DFT results

Compound	Symmetry	Method	Result
Y2MgZn	P4/mmm	r²SCAN	nearest neighbours (Y–Zn) 3.08 Å; nearest neighbours (Y–Mg) 3.33 Å
Ca<sub>3</sub>PSb	P2<sub>1</sub>/c, no. 14	r2SCAN+rVV10	nearest neighbours (Ca–P) 2.79 Å; nearest neighbours (Ca–Sb) 3.15 Å
Ge<sub>6</sub>Ni<sub>6</sub>Sc	P6/mmm, no. 191	r²SCAN	nearest neighbours (Ni–Ge) 2.41 Å; nearest neighbours (Ge–Ge) 2.44 Å; nearest neighbours (Sc–Ge) 2.64 Å
La2RuPd3Ge4	P-4m2	r²SCAN	nearest neighbours (Pd–Ge) 2.51 Å; nearest neighbours (Ru–Ge) 2.51 Å; nearest neighbours (La–Pd) 3.26 Å
As<sub>3</sub>La<sub>2</sub>Ni<sub>4</sub>Pt	P-4m2, no. 115	r²SCAN	nearest neighbours (Ni–As) 2.35 Å; nearest neighbours (Ni–Pt) 2.46 Å; nearest neighbours (La–Ni) 3.19 Å
SrAlSi	P63/mmc	r²SCAN	nearest neighbours (Al–Si) 2.46 Å; nearest neighbours (Sr–Al) 3.38 Å; nearest neighbours (Sr–Si) 3.38 Å
Fe<sub>2</sub>Ge<sub>2</sub>Y	I4/mmm, no. 139	r²SCAN	nearest neighbours (Fe–Ge) 2.45 Å; nearest neighbours (Y–Ge) 3.04 Å
Ag<sub>2</sub>Au<sub>3</sub>In<sub>2</sub>	C2/m, no. 12	r²SCAN	nearest neighbours (Au–In) 2.77 Å; nearest neighbours (Au–Au) 2.85 Å; nearest neighbours (Ag–Au) 2.90 Å
CoErO<sub>3</sub> perovskite	-	r2SCAN+U	nearest neighbours (Co–O) 1.91 Å; nearest neighbours (Er–O) 2.19 Å
AlGaTa	Cmcm, no. 63	r²SCAN	nearest neighbours (Al–Al) 2.68 Å; nearest neighbours (Ta–Ga) 2.69 Å
Cs<sub>3</sub>S<sub>4</sub>V	Pnma, no. 62	r2SCAN+rVV10	nearest neighbours (V–S) 2.14 Å; nearest neighbours (Cs–S) 3.43 Å
La6Mg23Sb	Fm-3m	r²SCAN	nearest neighbours (Mg–Mg) 3.01 Å; nearest neighbours (La–Sb) 3.19 Å